Compound  Space group  Method  Remark  Energy relative to the Pmn21 order [meV/atom]
SnGeS2  P1  DFT (PBEsol)  doubtful: it includes the strain energy of another functional's geometry  -2.433
W2S3Se  Cm  DFT-LDA  doubtful: it includes the strain energy of another functional's geometry  4.189